Simulation summary

We ran HSE06 hybrid DFT on a nickel atom occupying a cobalt lattice site (next to 5 Hf and 2 Zr) in orthorhombic ordered Hf1.5Zr0.5Co (Pmc2_1, no. 26) (substituted fraction x = 1/8) (remark: doubtful: it includes the strain energy of another functional's geometry) and found that its substitution energy E_sub is -0.66 eV.

We ran r2SCAN meta-GGA on rhombohedral ordered In0.2Ga0.8P0.2As0.8(11-20) (R3m, no. 160) (6.0 Å thick) and found that its ionization potential is 5.32 eV.

When the (101) surface of LaNi4Si2 (I4/mcm) (5.1 Å film) is calculated with DFT (PBEsol), the surface energy per unit area is 1.63 J m⁻².

When neutral phosphorus on the zinc site in tetragonal Pd5ZnP (P4/mmm, no. 123) (28-atom cell, chemical potentials of the pure elements) is calculated with r2SCAN+rVV10, the energy of formation is 0.31 eV.

Measurements on SiO2 (phase not stated) find an electron affinity of 0.9 eV. We ran DFT-LDA on the (100) surface of stishovite (SiO2) (P42/mnm) (4.2 Å film) and found that its conduction band minimum below the vacuum level is 4.48 eV.

We ran OFR2 on neutral zirconium on the hafnium site in triclinic Hf2ZrSn2Se10 (P-1, no. 2) (30-site supercell) and found that its N(E) within ~0.4 eV of EF is 0.259 states/eV per atom.

When tetragonal BaIrPtGa2(100) (P4/nmm, no. 129) (6.6 Å thick) is calculated with r2SCAN meta-GGA, the average nearest-neighbor distance is 2.646 angstrom, the slab thickness between the outermost nuclei is 4.756 angstrom and the shortest interatomic distance d_min is 2.443 angstrom.

When hexagonal Y2Ir3Ga(10-10) (P6_3/mmc, no. 194) (4.7 Å thick) is calculated with r2SCAN meta-GGA, the N(E) within ~0.2 eV of EF is 0.831 states/eV per atom.

When a (101) surface slab of Mg2PdSn2 (slab thickness of about 9 Å, indexed in the ordered cell, Mg atoms nearest the surface replaced with In) is calculated with r2SCAN meta-GGA, the N(E) within ~0.2 eV of EF is 0.342 states/eV per atom.

We ran HSE06 hybrid DFT on tetragonal Cs2PdH2 (I4/mmm, no. 139) and found that its modulus of rigidity (Hill average) is 4.27 GPa, its polycrystalline Young's modulus (Hill) is 11.50 GPa, its single-crystal elastic constant C11 is 24.36 GPa, its single-crystal elastic constant C12 is 9.22 GPa, its single-crystal elastic constant C13 is 5.09 GPa and its single-crystal elastic constant C33 is 25.60 GPa.

We ran DFT-LDA on the (100) surface of InGa2As2Sb (I-4m2) (8.4 Å film) and found that its computed Eg^dir is 0.599 eV.

We ran r2SCAN+D4 on hexagonal SrZnOTe (P6_3mc, no. 186) and found that its CBM effective mass is 0.22 mₑ.

When a bismuth atom occupying an antimony lattice site in trigonal HgSbP (P3m1, no. 156) (substituted fraction x = 1/9) is calculated with HSE06 hybrid DFT (remark: doubtful: it includes the strain energy of another functional's geometry), the substitution energy E_sub is 0.08 eV.

When the neutral zirconium self-interstitial in trigonal HfZrTiTe6 (P3m1, no. 156) (36-atom cell, chemical potentials of the pure elements) is calculated with PET-OMAD-S (machine-learned potential) (remark: doubtful: it includes the strain energy of another functional's geometry), the energy of formation is -1.19 eV.

When monoclinic Hf2Zr2VN5(110) (C2/m, no. 12) (11.9 Å thick) is calculated with DFT (PBEsol), the surface energy per unit area is 2.85 J m⁻².

When monoclinic Au3Ag2In2(001) (C2/m, no. 12) (13.2 Å thick) is calculated with SOGGA, the N(E) within ~0.2 eV of EF is 0.307 states/eV per atom.

When an indium atom occupying a germanium lattice site (next to 1 Ge, 4 Si, 1 V and 4 W) in tetragonal VW2Ge3Si3 (I4mm, no. 107) (substituted fraction x = 1/12) is calculated with GAM, the N(E) within ~0.4 eV of EF is 0.307 states/eV per atom.

We ran HISS+SOC on monoclinic Mg2ZrO4(010) (C2/m, no. 12) (6.6 Å thick) and found that its conduction band minimum below the vacuum level is 1.57 eV.

When monoclinic ordered Sc0.75Ga0.25N (C2/c, no. 15) is calculated with r2SCAN meta-GGA, the CBM effective mass is 0.37 mₑ.

When SrLaPd2As2 (P-3m1) is calculated with r2SCAN meta-GGA (remark: doubtful), the N(E) within ~0.4 eV of EF is 0.302 states/eV per atom.

When monoclinic NbRh (P2/m, no. 10) is calculated with r2SCAN meta-GGA, the N(E) within ~0.4 eV of EF is 0.923 states/eV per atom.

When a chromium atom occupying a vanadium lattice site (site 1 of 3) in monoclinic TiV3O8 (Pm, no. 6) (substituted fraction x = 1/6) is calculated with r2SCAN meta-GGA, the cell length a is 5.363 angstrom, the cell length b is 3.637 angstrom, the lattice constant c is 8.932 angstrom, the average distance from the dopant site to its 5 nearest neighbors is 1.892 angstrom and the per-atom volume change ΔV/V0 is -7.371 %.

We ran DFT (PBEsol) on the neutral oxygen vacancy (3-fold site) in monoclinic FeB2O4 (C2/c, no. 15) (28-site supercell) (remark: not the ground state) and found that its N(E) within ~0.4 eV of EF is 0.134 states/eV per atom, its spin polarization ratio near the Fermi energy is -95.52 %, its total magnetic moment per cell is 16 Bohr magnetons and its largest local spin magnetic moment μ_spin is 3.520 Bohr magnetons.

When the neutral iron vacancy (13-fold site) in hexagonal Fe6BGe2 (P-62m, no. 189) (27-atom cell, chemical potentials of the pure elements) is calculated with vdW-DF-cx (remark: doubtful: it includes the strain energy of another functional's geometry), the energy of formation is 0.84 eV.